First-principles data

With r2SCAN, we obtain for Al2GaInO6 (R3, No. 146) (R3 ordering, 75% unlike pairs) an E − E(R3 order, 25% unlike pairs) of 17.34 meV atom⁻¹.